DFT results

Compound  Space group  Method  Result
Sn2(AsO4)(PO4)(OH)2·2H2O  P1  DFT-r2SCAN  hole polaron level above the VBM 2.49 eV; self-trapping energy EST of a hole 1.00 eV; depth of the self-trapped hole level on O 2.49 eV
Cs2CuAlCl5F  P-1  DFT-r2SCAN  hole polaron level above the VBM 2.23 eV; self-trapping energy EST of a hole 1.25 eV
CaAl2O4  P21/m  DFT-r2SCAN  hole polaron level above the VBM 2.30 eV; self-trapping energy EST of a hole 0.69 eV
K3AgMg4(AsO4)2(PO4)2·4H2O  P1  DFT-r2SCAN  hole polaron level above the VBM 2.73 eV; self-trapping energy EST of a hole 1.34 eV
AuNa23O36Si12  P1  DFT-r2SCAN  hole polaron level above the VBM 2.28 eV; self-trapping energy EST of a hole 1.05 eV
cotunnite-type barium iodide  -  DFT-r2SCAN  hole polaron level above the VBM 1.89 eV; self-trapping energy EST of a hole 0.66 eV
BaO7Si3  P21/c  DFT-r2SCAN  hole polaron level above the VBM 2.74 eV; self-trapping energy EST of a hole 1.17 eV
Ba7F12I2  P-3m1  r²SCAN+rVV10  hole polaron level above the VBM 1.45 eV; self-trapping energy EST of a hole 0.46 eV; activation energy for hole hopping 0.00 eV
double perovskite BiBr6Cs2Na  -  r²SCAN+rVV10  hole polaron level above the VBM 2.04 eV; self-trapping energy EST of a hole 0.49 eV
SF6  P-3m1  r²SCAN+rVV10  hole polaron level above the VBM 3.36 eV; self-trapping energy EST of a hole 1.02 eV; activation energy for hole hopping 0.60 eV
Li3Cu(SO4)2·2H2O  P1  DFT-r2SCAN  hole polaron level above the VBM 2.24 eV; self-trapping energy EST of a hole 1.21 eV
GaNa3O5Si  Pna21  DFT-r2SCAN  hole polaron level above the VBM 2.23 eV; self-trapping energy EST of a hole 0.98 eV
Bi3NbO7  C2221  DFT-r2SCAN  hole polaron level above the VBM 1.18 eV; self-trapping energy EST of a hole 0.48 eV
FH5K6S4Si2  P1  DFT-r2SCAN  hole polaron level above the VBM 3.47 eV; self-trapping energy EST of a hole 1.18 eV
double perovskite Ba2CaO6Te  -  DFT-r2SCAN  hole polaron level above the VBM 1.78 eV; self-trapping energy EST of a hole 0.47 eV
Li5NbO5  C2/m  DFT-r2SCAN  hole polaron level above the VBM 2.26 eV; self-trapping energy EST of a hole 0.81 eV